{"compound": "InGa2Al3N6", "space_group": "P3m1", "method": "r2SCAN", "lattice constant a [Å]": 3.195, "lattice constant c [Å]": 15.67, "density [g/cm³]": 5.025, "mean distance to the nearest neighbour [Å]": 1.920}